* orthorhombic Fe-Ru-Pt-Au compound FeRuPtAu<sub>5</sub> in Pmm2, orthorhombic: r2SCAN density 17.05 g/cm³, mean distance to the nearest neighbour 2.756 Å, lattice constant a 3.934 Å, lattice constant b 4.111 Å, lattice constant c 8.052 Å, mean distance from the Ru site to its 12 nearest neighbours 2.810 Å
* In9Mn3Y in C2/m, No. 12: PBEsol density 7.931 g/cm³, mean distance to the nearest neighbour 2.833 Å, lattice constant a 5.629 Å, lattice constant b 14.04 Å, lattice constant c 7.256 Å, β of the conventional cell 110.0 °
* orthorhombic Pt-Al compound Pt<sub>5</sub>Al<sub>7</sub> in Amm2, orthorhombic: PBEsol density 10.79 g/cm³, mean distance to the nearest neighbour 2.544 Å, lattice constant a 3.828 Å, lattice constant b 5.712 Å, lattice constant c 16.39 Å, mean distance from the Pt site to its 12 nearest neighbours 2.783 Å
* NaMgBiI6 in P312: PBEsol density 4.869 g/cm³, mean distance to the nearest neighbour 2.959 Å, lattice constant a 7.545 Å, lattice constant c 7.041 Å, mean distance from the Na site to its 6 nearest neighbours 3.224 Å
* triclinic C<sub>34</sub>H<sub>42</sub>N<sub>6</sub>NiS<sub>4</sub> in P-1, triclinic, at 1 GPa: r2SCAN+D3(BJ) density 1.494 g/cm³, mean distance to the nearest neighbour 1.163 Å, shortest distance from Ni to its first shell of neighbours 2.133 Å, longest distance from Ni to its first shell of neighbours 2.156 Å, change in volume -8.241 %
* orthorhombic Co-Pd compound CoPd<sub>3</sub> in Cmmm, orthorhombic: PBEsol density 11.42 g/cm³, mean distance to the nearest neighbour 2.684 Å, lattice constant a 5.369 Å, lattice constant b 7.579 Å, lattice constant c 2.703 Å, mean distance from the Co site to its 12 nearest neighbours 2.689 Å
* rhombohedral CaNi<sub>3</sub>SiGe<sub>3</sub>O<sub>12</sub> in R-3, rhombohedral: HSE06 density 5.919 g/cm³, mean distance to the nearest neighbour 1.902 Å, lattice constant a 10.12 Å, lattice constant c 6.208 Å, mean distance from the Ni site to its 4 nearest neighbours 1.996 Å
* trigonal Ba-Y-Cu-Pb compound BaYCu<sub>2</sub>Pb<sub>2</sub> in P-3m1, trigonal: r2SCAN density 8.039 g/cm³, mean distance to the nearest neighbour 2.931 Å, lattice constant a 4.683 Å, lattice constant c 8.348 Å, mean distance from the Pb site to its 3 nearest neighbours 2.737 Å
* pyrite-type PbO<sub>2</sub>, -0.5% biaxial strain in the (001) plane: r2SCAN density 10.26 g/cm³, mean distance to the nearest neighbour 2.187 Å, shortest distance from Pb to its first shell of neighbours 2.187 Å, longest distance from Pb to its first shell of neighbours 2.199 Å, strain normal to the (001) plane 0.545 % [measured: unstrained PbO2 (tetragonal, P42/mnm): density = 9.37 g/cm³]
* TaV3Cu2 in C2/m: r2SCAN density 9.407 g/cm³, mean distance to the nearest neighbour 2.543 Å, lattice constant a 7.989 Å, lattice constant b 6.496 Å, lattice constant c 6.578 Å, β of the conventional cell 107.6 °
* triclinic SnSc<sub>2</sub>Se<sub>2</sub>Te<sub>2</sub> in P1, triclinic: r2SCAN density 5.173 g/cm³, mean distance to the nearest neighbour 2.764 Å, lattice constant a 6.972 Å, lattice constant b 7.075 Å, lattice constant c 8.515 Å
* hexagonal NbIrSi (niobium iridium silicide) in P-62m, hexagonal: PBEsol density 11.81 g/cm³, mean distance to the nearest neighbour 2.489 Å, lattice constant a 6.343 Å, lattice constant c 3.790 Å, mean distance from the Nb site to its 15 nearest neighbours 2.946 Å
* monoclinic Co-Pd-Ni compound CoPdNi<sub>4</sub> in Pm, monoclinic: PBEsol density 9.886 g/cm³, mean distance to the nearest neighbour 2.446 Å, lattice constant a 4.335 Å, lattice constant b 2.531 Å, lattice constant c 6.125 Å, β of the conventional cell 90.33 °
* tetragonal Ta-W compound Ta<sub>2</sub>W<sub>3</sub> in I4/mmm, tetragonal: r2SCAN density 18.27 g/cm³, mean distance to the nearest neighbour 2.759 Å, lattice constant a 3.209 Å, lattice constant c 16.12 Å, mean distance from the W site to its first shell of neighbours 2.921 Å
* BaHgZn2 in R3m: r2SCAN density 7.324 g/cm³, mean distance to the nearest neighbour 2.895 Å, lattice constant a 4.535 Å, lattice constant c 17.90 Å, mean distance from the Hg site to its 6 nearest neighbours 2.827 Å
* MgHg3S2Se2 in R3m: r2SCAN density 8.105 g/cm³, mean distance to the nearest neighbour 2.751 Å, lattice constant a 3.931 Å, lattice constant c 38.95 Å, mean distance from the Hg site to its 6 nearest neighbours 2.821 Å